Relaxed structures from a DFT study of Mn on Ga's site next to interstitial N in GaN (P63mc)

They can include metastable forms and reference structures, such as a clean host or a free molecule. Learned potentials proposed many of the starting structures, and made any amorphous part.

A periodic cell (Ga149MnN151, charge +1, net moment 2 μB), relaxed in DD-r2SCAN (18.4% exact exchange):
301
Lattice="15.8551 0 0 -7.9275 13.7309 0 0 0 15.4707" pbc="T T T"
Ga 9.513 1.832 -0.001
Ga 12.684 1.832 0.001
Ga 11.098 4.577 -0.001
Ga -3.172 7.323 0.001
Ga -4.758 10.069 0.001
Ga -1.589 10.07 0.007
Ga 1.582 10.07 0.001
Ga 7.93 10.07 0.002
Ga -6.343 12.814 -0.001
Ga -3.174 12.814 -0.001
Ga -0.004 12.817 0.004
Ga 3.17 12.82 0.008
Ga 6.344 12.817 0.005
N 0 1.825 1.94
N 3.171 1.823 1.937
N 6.344 1.82 1.935
N 9.516 1.829 1.942
N 12.685 1.829 1.945
N -1.583 4.576 1.945
N 1.586 4.562 1.929
N 4.762 4.553 1.915
N 7.932 4.573 1.935
N 11.102 4.575 1.943
N -3.167 7.321 1.947
N -0.004 7.323 1.941
N 6.36 7.324 1.923
N 9.52 7.322 1.941
N -4.755 10.066 1.945
N 4.756 10.066 1.947
N 7.928 10.066 1.946
N -6.342 12.811 1.943
N -3.171 12.81 1.943
N 0 12.811 1.947
N 6.342 12.811 1.948
N 3.176 7.312 1.956
N -1.582 10.064 1.953
N 1.585 10.065 1.951
N 3.172 12.814 1.951
Ga 1.566 6.386 2.54
Ga 4.794 6.379 2.512
Ga 1.585 0.909 2.573
Ga 4.758 0.909 2.571
Ga 7.931 0.912 2.572
Ga 11.1 0.916 2.578
Ga 14.269 0.913 2.575
Ga 6.353 3.648 2.56
Ga -0.002 3.652 2.572
Ga 3.174 3.651 2.563
Ga 9.518 3.658 2.573
Ga 12.685 3.659 2.576
Ga -1.586 6.404 2.58
Ga 7.94 6.402 2.567
Ga 11.103 6.405 2.575
Ga -3.171 9.151 2.58
Ga 0.001 9.15 2.585
Ga 3.171 9.16 2.565
Ga 6.345 9.151 2.572
Ga 9.515 9.151 2.576
Ga -4.757 11.897 2.576
Ga -1.586 11.897 2.579
Ga 1.586 11.902 2.579
Ga 4.757 11.9 2.579
Ga 7.929 11.897 2.578
N 1.585 0.908 4.518
N 4.76 0.906 4.516
N 7.936 0.909 4.515
N 11.101 0.914 4.523
N 14.267 0.91 4.519
N 6.363 3.64 4.504
N -0.002 3.65 4.519
N 3.179 3.651 4.513
N 9.522 3.658 4.518
N 12.688 3.66 4.521
N -1.575 6.406 4.534
N 1.572 6.378 4.496
N 4.822 6.357 4.45
N 7.945 6.4 4.513
N 11.108 6.405 4.52
N 0.008 9.144 4.543
N 3.171 9.129 4.541
N 6.338 9.146 4.524
N -3.168 9.15 4.526
N 9.513 9.151 4.522
N -4.757 11.895 4.521
N -1.583 11.893 4.524
N 1.59 11.896 4.523
N 4.753 11.891 4.528
N 7.926 11.893 4.523
Ga 3.217 7.252 4.901
Ga 3.173 1.814 5.149
Ga 6.35 1.814 5.145
Ga 4.781 4.537 5.129
Ga 7.938 4.568 5.146
Ga 6.365 7.314 5.132
Ga 9.525 7.321 5.149
Ga 6.344 12.813 5.15
Ga -0.002 1.818 5.153
Ga 9.516 1.829 5.153
Ga 12.686 1.829 5.154
Ga 1.588 4.542 5.15
Ga -1.584 4.569 5.158
Ga 11.104 4.575 5.153
Ga -3.168 7.321 5.158
Ga 0.007 7.315 5.155
Ga -4.756 10.066 5.156
Ga -1.587 10.067 5.162
Ga 1.584 10.077 5.17
Ga 4.758 10.065 5.157
Ga 7.929 10.065 5.156
Ga -6.342 12.808 5.154
Ga -3.172 12.808 5.153
Ga -0.002 12.816 5.15
Ga 3.171 12.818 5.158
N 3.311 6.841 6.848
N -0.007 1.81 7.096
N 3.171 1.807 7.093
N 6.344 1.807 7.089
N 9.512 1.835 7.1
N 12.686 1.834 7.1
N 1.557 4.501 7.1
N 4.8 4.485 7.077
N -1.592 4.57 7.103
N 7.934 4.574 7.095
N 11.101 4.579 7.098
N -3.171 7.324 7.102
N -0.021 7.318 7.15
N 6.37 7.322 7.085
N 9.526 7.326 7.095
N -4.76 10.066 7.1
N -1.59 10.069 7.107
N 4.767 10.107 7.11
N 7.917 10.063 7.103
N 1.524 10.191 7.112
N -6.345 12.806 7.098
N -3.178 12.806 7.098
N -0.032 12.85 7.094
N 3.171 12.833 7.108
N 6.354 12.826 7.095
N 2.683 7.766 7.475
Ga 1.581 0.904 7.731
Ga 4.756 0.902 7.731
Ga 7.924 0.929 7.738
Ga 11.1 0.934 7.738
Ga 14.268 0.918 7.737
Ga -0.026 3.628 7.739
Ga 3.176 3.631 7.721
Ga 6.379 3.609 7.733
Ga 9.521 3.663 7.733
Ga 12.678 3.659 7.736
Ga 4.948 6.253 7.748
Mn 1.541 6.354 7.711
Ga 7.965 6.403 7.73
Ga 11.102 6.407 7.736
Ga -3.176 9.154 7.739
Ga 6.338 9.154 7.748
Ga 9.511 9.155 7.734
Ga -4.761 11.895 7.734
Ga -1.595 11.905 7.737
Ga 7.929 11.897 7.735
Ga 1.543 11.999 7.749
Ga 4.78 11.957 7.743
Ga -1.616 6.388 7.754
Ga -0.003 9.182 7.759
Ga 3.138 9.545 7.88
N 1.54 6.408 9.637
N 4.742 6.416 9.649
N 1.58 0.915 9.676
N 4.754 0.917 9.675
N 7.922 0.929 9.681
N 11.095 0.926 9.682
N 14.264 0.919 9.68
N -0.017 3.653 9.68
N 3.165 3.663 9.666
N 6.337 3.666 9.676
N 9.509 3.667 9.677
N 12.677 3.664 9.68
N -1.603 6.408 9.69
N 7.918 6.412 9.673
N 11.09 6.41 9.679
N -3.176 9.156 9.682
N -0.002 9.17 9.695
N 6.332 9.161 9.687
N 9.508 9.155 9.678
N -4.76 11.9 9.679
N -1.589 11.907 9.682
N 1.574 11.931 9.693
N 4.757 11.919 9.686
N 7.923 11.902 9.68
N 3.167 9.242 9.763
Ga -0.005 1.824 10.317
Ga 3.166 1.826 10.307
Ga 6.335 1.834 10.317
Ga 9.509 1.839 10.317
Ga 12.681 1.836 10.318
Ga -1.596 4.575 10.32
Ga 1.568 4.557 10.297
Ga 4.746 4.572 10.312
Ga 7.925 4.579 10.311
Ga 11.094 4.58 10.316
Ga -3.187 7.328 10.322
Ga -0.034 7.34 10.318
Ga 6.34 7.333 10.317
Ga 9.508 7.327 10.315
Ga 3.155 7.362 10.27
Ga -4.762 10.072 10.315
Ga -1.6 10.08 10.322
Ga 7.93 10.074 10.316
Ga -6.344 12.815 10.314
Ga -3.178 12.818 10.315
Ga -0.016 12.836 10.328
Ga 3.168 12.833 10.327
Ga 6.347 12.827 10.323
Ga 1.549 10.116 10.368
Ga 4.783 10.108 10.365
N 3.167 1.832 12.25
N 1.58 4.586 12.239
N 4.751 4.583 12.248
N 3.16 7.331 12.221
N -0.002 1.832 12.258
N 6.336 1.834 12.257
N 9.51 1.834 12.26
N 12.683 1.834 12.261
N -1.59 4.579 12.26
N 7.925 4.58 12.252
N 11.096 4.58 12.258
N -3.177 7.327 12.262
N -0.006 7.329 12.257
N 6.334 7.327 12.254
N 9.509 7.325 12.256
N -4.76 10.071 12.259
N -1.593 10.074 12.263
N 1.571 10.084 12.292
N 4.762 10.081 12.29
N 7.926 10.071 12.258
N -6.345 12.816 12.257
N -3.175 12.817 12.258
N -0.007 12.822 12.268
N 3.169 12.82 12.268
N 6.341 12.82 12.264
Ga 1.583 0.915 12.89
Ga 4.752 0.917 12.89
Ga 7.924 0.923 12.896
Ga 11.096 0.923 12.897
Ga 14.268 0.92 12.897
Ga -0.005 3.663 12.886
Ga 3.165 3.661 12.878
Ga 6.341 3.664 12.884
Ga 9.511 3.665 12.891
Ga 12.68 3.664 12.895
Ga -1.593 6.408 12.893
Ga 1.581 6.413 12.883
Ga 4.746 6.414 12.88
Ga 7.926 6.408 12.886
Ga 11.094 6.409 12.894
Ga -3.177 9.157 12.898
Ga -0.013 9.159 12.905
Ga 3.166 9.161 12.891
Ga 6.347 9.158 12.901
Ga 9.512 9.156 12.893
Ga -4.76 11.901 12.893
Ga -1.592 11.904 12.899
Ga 1.58 11.917 12.912
Ga 4.756 11.914 12.911
Ga 7.927 11.902 12.895
N 1.584 0.913 14.833
N 4.755 0.914 14.832
N 7.928 0.915 14.837
N 11.098 0.917 14.84
N 14.268 0.915 14.839
N -0.002 3.661 14.829
N 3.167 3.658 14.82
N 6.344 3.659 14.825
N 9.514 3.662 14.834
N 12.684 3.662 14.838
N -1.587 6.407 14.836
N 1.585 6.408 14.83
N 4.753 6.409 14.827
N 7.93 6.406 14.828
N 11.099 6.408 14.837
N -3.172 9.154 14.841
N -0.004 9.154 14.845
N 3.169 9.151 14.839
N 6.343 9.156 14.839
N 9.512 9.154 14.837
N -4.758 11.899 14.836
N -1.587 11.899 14.842
N 4.755 11.903 14.849
N 7.926 11.899 14.839
N 1.585 11.903 14.851
Ga 4.756 4.567 15.444
Ga 0 1.829 15.466
Ga 3.169 1.827 15.463
Ga 6.341 1.828 15.463
Ga -1.586 4.576 15.468
Ga 1.584 4.571 15.455
Ga 7.929 4.576 15.461
Ga -0.005 7.323 15.465
Ga 3.169 7.322 15.467
Ga 6.349 7.324 15.453
Ga 9.514 7.323 15.467
Ga 4.757 10.07 15.469

A periodic cell (Ga149MnN151, net moment 3 μB), relaxed in DD-r2SCAN (18.4% exact exchange):
301
Lattice="15.8551 0 0 -7.9275 13.7309 0 0 0 15.4707" pbc="T T T"
N 0.568 1.503 1.63
N 3.292 1.816 1.943
N 6.379 1.839 1.937
N 9.48 1.843 1.938
N 12.562 1.853 1.94
N -0.522 2.132 1.944
N 1.567 4.565 1.948
N 4.744 4.576 1.946
N 7.913 4.587 1.942
N 11.066 4.595 1.941
N -1.666 4.671 1.94
N -3.198 7.345 1.938
N -0.002 7.325 1.944
N 3.171 7.323 1.942
N 6.335 7.327 1.943
N 9.497 7.331 1.942
N -4.745 10.033 1.937
N -1.579 10.061 1.943
N 1.59 10.066 1.942
N 4.756 10.068 1.942
N 7.922 10.08 1.946
N -6.269 12.718 1.943
N -3.145 12.8 1.945
N 0.01 12.813 1.943
N 3.169 12.816 1.944
N 6.343 12.837 1.948
Ga 4.847 0.9 2.582
Ga 7.933 0.911 2.58
Ga 11.028 0.915 2.581
Ga 14.039 0.881 2.639
Ga 3.167 3.645 2.578
Ga 6.337 3.665 2.575
Ga 9.493 3.67 2.575
Ga 12.644 3.684 2.572
Ga -0.086 3.878 2.639
Ga 1.591 6.417 2.573
Ga 4.754 6.406 2.576
Ga 7.918 6.413 2.576
Ga 11.081 6.421 2.575
Ga -1.621 6.469 2.581
Ga -3.165 9.151 2.58
Ga 0.008 9.153 2.576
Ga 3.173 9.153 2.576
Ga 6.342 9.156 2.576
Ga 9.507 9.156 2.575
Ga -4.699 11.829 2.582
Ga -1.563 11.887 2.577
Ga 1.59 11.893 2.576
Ga 4.751 11.891 2.573
Ga 7.939 11.912 2.578
Ga 1.911 0.727 2.669
N 1.609 0.902 4.539
N 4.769 0.908 4.528
N 7.927 0.912 4.525
N 11.085 0.915 4.528
N 14.243 0.911 4.545
N -0.009 3.687 4.545
N 3.167 3.657 4.525
N 6.338 3.66 4.521
N 9.505 3.663 4.522
N 12.674 3.667 4.522
N -1.592 6.419 4.528
N 1.585 6.408 4.52
N 4.754 6.408 4.521
N 7.923 6.41 4.522
N 11.093 6.414 4.522
N -3.168 9.156 4.525
N 0.003 9.153 4.522
N 3.171 9.153 4.521
N 6.341 9.156 4.521
N 9.512 9.158 4.521
N -4.744 11.892 4.528
N -1.577 11.895 4.523
N 1.588 11.897 4.522
N 4.756 11.9 4.52
N 7.929 11.906 4.525
Ga -0.005 1.834 5.125
Ga 3.196 1.837 5.179
Ga 6.35 1.832 5.164
Ga 9.504 1.835 5.163
Ga 12.658 1.844 5.175
Ga -1.61 4.593 5.175
Ga 1.593 4.585 5.168
Ga 4.756 4.579 5.154
Ga 7.921 4.58 5.156
Ga 11.086 4.584 5.155
Ga -3.179 7.328 5.163
Ga 0 7.325 5.158
Ga 3.171 7.325 5.156
Ga 6.338 7.325 5.156
Ga 9.507 7.326 5.156
Ga -4.754 10.061 5.164
Ga -1.581 10.066 5.159
Ga 1.587 10.068 5.157
Ga 4.755 10.068 5.156
Ga 7.926 10.068 5.154
Ga -6.336 12.79 5.179
Ga -3.159 12.808 5.163
Ga 0.005 12.813 5.159
Ga 3.169 12.814 5.158
Ga 6.339 12.805 5.168
N 0.001 1.83 7.074
N 3.176 1.831 7.109
N 6.344 1.832 7.104
N 9.51 1.833 7.104
N 12.677 1.835 7.109
N -1.593 4.58 7.109
N 1.586 4.578 7.105
N 4.756 4.578 7.098
N 7.924 4.579 7.1
N 11.092 4.581 7.099
N -3.175 7.324 7.104
N -0.001 7.323 7.101
N 3.17 7.323 7.1
N 6.339 7.325 7.1
N 9.509 7.325 7.1
N -4.757 10.067 7.104
N -1.584 10.068 7.102
N 1.586 10.069 7.101
N 4.755 10.07 7.1
N 7.926 10.069 7.098
N -6.34 12.811 7.109
N -3.167 12.813 7.103
N 0.002 12.815 7.102
N 3.171 12.816 7.101
N 6.341 12.814 7.105
Ga 1.583 0.916 7.731
Ga 4.763 0.912 7.739
Ga 7.928 0.914 7.739
Ga 11.093 0.914 7.739
Ga 14.27 0.918 7.728
Ga -0.002 3.66 7.728
Ga 3.173 3.665 7.738
Ga 6.34 3.664 7.737
Ga 9.508 3.665 7.737
Ga 12.674 3.667 7.74
Ga -1.587 6.413 7.739
Ga 1.585 6.41 7.737
Ga 4.755 6.408 7.735
Ga 7.924 6.41 7.735
Ga 11.093 6.41 7.737
Ga -3.17 9.154 7.739
Ga 0.001 9.153 7.737
Ga 3.171 9.154 7.736
Ga 6.34 9.155 7.735
Ga 9.51 9.154 7.737
Ga -4.751 11.896 7.739
Ga -1.581 11.897 7.738
Ga 1.587 11.899 7.737
Ga 4.754 11.899 7.737
Ga 7.925 11.896 7.738
N 1.584 0.916 9.672
N 4.76 0.913 9.677
N 7.927 0.915 9.68
N 11.094 0.914 9.678
N 14.268 0.917 9.67
N -0.002 3.661 9.67
N 3.172 3.664 9.674
N 6.34 3.663 9.679
N 9.51 3.664 9.679
N 12.677 3.665 9.676
N -1.587 6.412 9.678
N 1.585 6.41 9.677
N 4.755 6.408 9.679
N 7.925 6.409 9.679
N 11.095 6.409 9.679
N -3.171 9.154 9.68
N 0.001 9.153 9.679
N 3.171 9.154 9.679
N 6.341 9.155 9.679
N 9.511 9.155 9.679
N -4.753 11.898 9.677
N -1.583 11.898 9.679
N 1.586 11.899 9.679
N 4.754 11.899 9.677
N 7.926 11.898 9.674
Ga -0.003 1.832 10.312
Ga 3.174 1.832 10.303
Ga 6.343 1.832 10.313
Ga 9.511 1.832 10.313
Ga 12.68 1.833 10.306
Ga -1.59 4.579 10.306
Ga 1.585 4.577 10.307
Ga 4.755 4.578 10.316
Ga 7.925 4.579 10.314
Ga 11.094 4.579 10.316
Ga -3.174 7.323 10.313
Ga 0 7.323 10.315
Ga 3.17 7.323 10.315
Ga 6.339 7.324 10.314
Ga 9.51 7.324 10.314
Ga -4.757 10.068 10.313
Ga -1.584 10.068 10.314
Ga 1.586 10.069 10.314
Ga 4.756 10.07 10.315
Ga 7.926 10.07 10.316
Ga -6.342 12.811 10.303
Ga -3.169 12.814 10.313
Ga 0.001 12.815 10.314
Ga 3.171 12.816 10.315
Ga 6.341 12.815 10.307
N 3.183 1.834 12.239
N 12.673 1.837 12.242
N -1.597 4.583 12.242
N 1.591 4.58 12.244
N -6.339 12.803 12.239
N 6.342 12.809 12.244
N -0.002 1.832 12.252
N 6.345 1.832 12.255
N 9.51 1.834 12.254
N 4.755 4.577 12.259
N 7.923 4.579 12.257
N 11.092 4.58 12.258
N -3.175 7.324 12.254
N 0 7.322 12.257
N 3.17 7.323 12.258
N 6.339 7.325 12.257
N 9.509 7.325 12.257
N -4.757 10.066 12.255
N -1.584 10.068 12.256
N 1.586 10.069 12.257
N 4.756 10.069 12.258
N 7.926 10.07 12.259
N -3.167 12.813 12.254
N 0.002 12.814 12.256
N 3.172 12.816 12.257
Ga 1.598 0.908 12.859
Ga 4.76 0.914 12.887
Ga 7.928 0.915 12.887
Ga 11.096 0.918 12.889
Ga 14.255 0.913 12.88
Ga -0.005 3.675 12.88
Ga 3.167 3.658 12.889
Ga 6.339 3.662 12.891
Ga 9.509 3.663 12.89
Ga 12.681 3.663 12.888
Ga -1.589 6.408 12.889
Ga 1.585 6.405 12.893
Ga 4.755 6.407 12.892
Ga 7.924 6.409 12.89
Ga 11.095 6.41 12.89
Ga -3.17 9.153 12.887
Ga 0.001 9.152 12.891
Ga 3.171 9.153 12.891
Ga 6.341 9.155 12.892
Ga 9.511 9.156 12.891
Ga -4.754 11.898 12.887
Ga -1.583 11.898 12.89
Ga 1.588 11.9 12.891
Ga 4.759 11.902 12.893
Ga 7.928 11.905 12.889
N 1.665 0.869 14.766
N 4.781 0.908 14.829
N 7.928 0.911 14.829
N 11.075 0.916 14.83
N 14.193 0.885 14.792
N -0.012 3.743 14.792
N 3.167 3.656 14.84
N 6.338 3.663 14.836
N 9.503 3.666 14.834
N 12.672 3.668 14.836
N -1.598 6.427 14.83
N 1.591 6.416 14.839
N 4.756 6.406 14.837
N 7.922 6.41 14.834
N 11.09 6.414 14.834
N -3.168 9.155 14.829
N 0.003 9.153 14.835
N 3.172 9.153 14.835
N 6.343 9.155 14.837
N 9.51 9.156 14.836
N -4.738 11.883 14.829
N -1.576 11.894 14.834
N 1.588 11.897 14.835
N 4.752 11.89 14.839
N 7.93 11.906 14.84
Mn 0.028 1.814 15.424
Ga 3.185 1.814 15.455
Ga 6.352 1.831 15.461
Ga 9.503 1.834 15.463
Ga 12.671 1.831 15.457
Ga -1.592 4.588 15.457
Ga 1.569 4.573 15.455
Ga 4.749 4.574 15.468
Ga 7.92 4.581 15.467
Ga 11.089 4.582 15.466
Ga -3.179 7.329 15.463
Ga -0.004 7.321 15.463
Ga 3.172 7.324 15.465
Ga 6.339 7.325 15.468
Ga 9.505 7.327 15.467
Ga -4.752 10.061 15.461
Ga -1.582 10.065 15.465
Ga 1.588 10.068 15.466
Ga 4.755 10.068 15.465
Ga 7.926 10.076 15.468
Ga -6.321 12.811 15.455
Ga -3.161 12.809 15.463
Ga 0.005 12.814 15.465
Ga 3.171 12.82 15.463
Ga 6.337 12.831 15.455

A periodic cell (Ga149MnN151, charge -1, net moment 4 μB), relaxed in DD-r2SCAN (18.4% exact exchange):
301
Lattice="15.8551 0 0 -7.9275 13.7309 0 0 0 15.4707" pbc="T T T"
Ga 4.832 4.582 0.009
Ga 7.927 4.579 0.004
Ga 11.021 4.582 0.009
Ga -3.188 7.338 0.001
Ga -0.001 7.304 0.005
Ga 3.187 7.338 0.001
Ga 6.348 7.33 0.001
Ga 9.506 7.33 0.001
Ga -4.754 10.059 0.001
Ga 4.752 10.059 0.001
Ga 7.927 10.066 -0.001
Ga -6.329 12.784 0
Ga 6.328 12.784 0
Ga -1.798 4.632 0.067
Ga 1.796 4.632 0.066
N 3.175 1.833 1.941
N 6.345 1.831 1.946
N 9.509 1.831 1.946
N 12.678 1.833 1.941
N -3.178 7.328 1.948
N 3.176 7.328 1.948
N 6.345 7.326 1.948
N 9.509 7.326 1.948
N -4.758 10.066 1.948
N -1.587 10.068 1.945
N 1.585 10.068 1.945
N 4.756 10.066 1.948
N 7.927 10.067 1.946
N -6.34 12.807 1.95
N -3.17 12.813 1.943
N -0.001 12.813 1.945
N 3.169 12.813 1.943
N 6.339 12.807 1.95
N -0.001 1.839 1.997
N -1.611 4.599 1.981
N 1.609 4.599 1.981
N 4.773 4.583 1.957
N 7.927 4.581 1.951
N 11.081 4.583 1.957
N -0.001 7.323 1.951
Ga 1.571 0.926 2.56
Ga 4.753 0.915 2.57
Ga 7.927 0.913 2.577
Ga 11.101 0.915 2.57
Ga 14.283 0.926 2.56
Ga -0.001 3.653 2.556
Ga 3.187 3.653 2.589
Ga 6.348 3.658 2.586
Ga 9.505 3.658 2.586
Ga 12.666 3.653 2.589
Ga -1.591 6.423 2.597
Ga 1.589 6.423 2.597
Ga 4.761 6.411 2.583
Ga 7.927 6.41 2.582
Ga 11.093 6.411 2.583
Ga -3.174 9.158 2.581
Ga -0.001 9.156 2.577
Ga 3.173 9.158 2.581
Ga 6.343 9.157 2.58
Ga 9.511 9.157 2.58
Ga -4.759 11.902 2.577
Ga -1.587 11.9 2.576
Ga 1.586 11.9 2.576
Ga 4.757 11.902 2.577
Ga 7.927 11.903 2.575
N 1.593 0.912 4.523
N 4.76 0.914 4.519
N 7.927 0.914 4.524
N 11.093 0.914 4.519
N 14.26 0.912 4.523
N -0.001 3.677 4.52
N 3.177 3.662 4.531
N 6.345 3.66 4.529
N 9.509 3.66 4.529
N 12.676 3.662 4.531
N -1.589 6.419 4.535
N 1.587 6.419 4.535
N 4.758 6.411 4.527
N 7.927 6.408 4.527
N 11.096 6.411 4.527
N -3.172 9.157 4.525
N -0.001 9.159 4.522
N 3.17 9.157 4.525
N 6.341 9.154 4.525
N 9.512 9.154 4.525
N -4.754 11.898 4.523
N -1.585 11.9 4.522
N 1.584 11.9 4.522
N 4.753 11.898 4.523
N 7.927 11.898 4.523
Ga -0.001 1.833 5.128
Ga -6.342 12.818 5.149
Ga 6.341 12.818 5.149
Ga 3.171 1.826 5.151
Ga 6.341 1.828 5.157
Ga 9.512 1.828 5.157
Ga 12.682 1.826 5.151
Ga -1.586 4.579 5.15
Ga 1.584 4.579 5.15
Ga 4.76 4.578 5.158
Ga 7.927 4.577 5.162
Ga 11.094 4.578 5.158
Ga -3.176 7.328 5.161
Ga -0.001 7.33 5.16
Ga 3.175 7.328 5.161
Ga 6.343 7.325 5.16
Ga 9.511 7.325 5.16
Ga -4.758 10.071 5.157
Ga -1.586 10.071 5.157
Ga 1.585 10.071 5.157
Ga 4.756 10.071 5.157
Ga 7.927 10.072 5.156
Ga -3.171 12.816 5.154
Ga -0.001 12.815 5.156
Ga 3.17 12.816 5.154
N -0.001 1.829 7.084
N 3.175 1.83 7.094
N 6.342 1.83 7.101
N 9.511 1.83 7.101
N 12.679 1.83 7.094
N -1.589 4.58 7.096
N 1.588 4.58 7.096
N 4.761 4.58 7.1
N 7.927 4.578 7.105
N 11.093 4.58 7.1
N -3.176 7.327 7.102
N -0.001 7.33 7.099
N 3.175 7.327 7.102
N 6.342 7.324 7.103
N 9.511 7.324 7.103
N -4.757 10.069 7.101
N -1.586 10.07 7.102
N 1.585 10.07 7.102
N 4.756 10.069 7.101
N 7.927 10.067 7.1
N -6.342 12.811 7.094
N -3.17 12.815 7.099
N -0.001 12.815 7.101
N 3.169 12.815 7.099
N 6.34 12.811 7.094
Ga 1.586 0.914 7.718
Ga 4.756 0.915 7.735
Ga 7.927 0.915 7.736
Ga 11.098 0.915 7.735
Ga 14.268 0.914 7.718
Ga -0.001 3.658 7.72
Ga 3.174 3.66 7.723
Ga 6.342 3.661 7.736
Ga 9.512 3.661 7.736
Ga 12.68 3.66 7.724
Ga -1.587 6.412 7.725
Ga 1.586 6.412 7.725
Ga 4.757 6.408 7.737
Ga 7.927 6.408 7.737
Ga 11.097 6.408 7.737
Ga -3.172 9.155 7.737
Ga -0.001 9.156 7.739
Ga 3.171 9.156 7.737
Ga 6.342 9.155 7.736
Ga 9.512 9.155 7.736
Ga -4.757 11.901 7.732
Ga -1.587 11.901 7.737
Ga 1.586 11.901 7.737
Ga 4.756 11.901 7.732
Ga 7.927 11.9 7.729
N 1.593 0.908 9.658
N 4.757 0.914 9.678
N 7.927 0.914 9.679
N 11.097 0.914 9.678
N 14.26 0.908 9.658
N -0.001 3.657 9.663
N 3.178 3.66 9.661
N 6.342 3.66 9.678
N 9.511 3.66 9.678
N 12.676 3.66 9.661
N -1.586 6.42 9.663
N 1.585 6.42 9.662
N 4.756 6.408 9.679
N 7.927 6.408 9.68
N 11.098 6.408 9.679
N -3.171 9.155 9.68
N -0.001 9.156 9.682
N 3.17 9.155 9.68
N 6.341 9.153 9.679
N 9.512 9.153 9.679
N -4.754 11.897 9.674
N -1.586 11.9 9.68
N 1.585 11.9 9.68
N 4.752 11.897 9.674
N 7.927 11.897 9.67
Ga -0.001 1.81 10.283
Ga 3.168 1.833 10.31
Ga 6.34 1.83 10.315
Ga 9.513 1.83 10.315
Ga 12.686 1.833 10.31
Ga -1.595 4.584 10.28
Ga 1.594 4.584 10.279
Ga 4.755 4.575 10.315
Ga 7.927 4.576 10.313
Ga 11.099 4.575 10.315
Ga -3.171 7.322 10.314
Ga -0.001 7.322 10.312
Ga 3.17 7.322 10.314
Ga 6.341 7.323 10.315
Ga 9.513 7.323 10.315
Ga -4.757 10.069 10.314
Ga -1.586 10.07 10.316
Ga 1.585 10.07 10.316
Ga 4.756 10.07 10.314
Ga 7.927 10.071 10.313
Ga -6.342 12.812 10.308
Ga -3.174 12.816 10.316
Ga -0.001 12.815 10.315
Ga 3.172 12.816 10.316
Ga 6.341 12.812 10.308
N -0.001 1.776 12.209
N 3.174 1.838 12.249
N 12.68 1.838 12.249
N -1.6 4.596 12.2
N 1.599 4.597 12.2
N -6.339 12.798 12.242
N 6.338 12.798 12.242
N 6.343 1.829 12.257
N 9.511 1.829 12.257
N 4.759 4.577 12.253
N 7.927 4.578 12.253
N 11.095 4.577 12.253
N -3.174 7.323 12.258
N -0.001 7.322 12.26
N 3.172 7.323 12.258
N 6.342 7.322 12.258
N 9.511 7.322 12.258
N -4.756 10.064 12.255
N -1.585 10.068 12.26
N 1.584 10.068 12.26
N 4.755 10.064 12.255
N 7.927 10.064 12.255
N -3.172 12.814 12.258
N -0.001 12.813 12.258
N 3.171 12.814 12.258
Ga 0 3.614 12.77
Ga 1.596 0.904 12.899
Ga 4.752 0.919 12.896
Ga 7.927 0.915 12.894
Ga 11.102 0.919 12.896
Ga 14.257 0.904 12.899
Ga 3.156 3.666 12.904
Ga 6.341 3.661 12.889
Ga 9.512 3.661 12.889
Ga 12.698 3.666 12.904
Ga -1.587 6.395 12.885
Ga 1.586 6.395 12.885
Ga 4.757 6.403 12.892
Ga 7.927 6.406 12.891
Ga 11.097 6.403 12.892
Ga -0.001 9.149 12.895
Ga -3.172 9.151 12.89
Ga 3.171 9.151 12.89
Ga 6.342 9.153 12.891
Ga 9.512 9.153 12.891
Ga -4.759 11.896 12.894
Ga -1.588 11.9 12.894
Ga 1.586 11.9 12.894
Ga 4.758 11.896 12.894
Ga 7.927 11.901 12.89
N -0.704 3.447 14.648
N 0.702 3.447 14.647
N 1.684 0.81 14.809
N 14.17 0.81 14.809
N 4.78 0.905 14.837
N 7.927 0.905 14.837
N 11.073 0.905 14.837
N 3.314 3.663 14.84
N 6.38 3.654 14.832
N 9.474 3.654 14.832
N 12.539 3.663 14.84
N -1.607 6.421 14.839
N 1.606 6.421 14.839
N 4.77 6.414 14.84
N 7.927 6.409 14.838
N 11.083 6.414 14.84
N -0.001 9.139 14.841
N -3.17 9.153 14.835
N 3.169 9.153 14.835
N 6.342 9.151 14.836
N 9.512 9.151 14.836
N -4.738 11.866 14.835
N -1.582 11.89 14.837
N 1.58 11.89 14.837
N 4.737 11.866 14.835
N 7.927 11.88 14.834
Mn -0.001 1.812 15.351
Ga 3.17 1.822 15.454
Ga 6.348 1.825 15.468
Ga 9.506 1.825 15.468
Ga 12.684 1.822 15.454
Ga -1.584 10.063 15.469
Ga 1.583 10.063 15.469
Ga -3.172 12.81 15.464
Ga -0.001 12.81 15.468
Ga 3.17 12.81 15.464
